Simulation summary

compound  space group  case  method  change of the cell's net moment with one Mg atom added [μB]
Sr2Fe2OSe2F2  I4/mmm  interstitial Mg  r2SCAN  0.00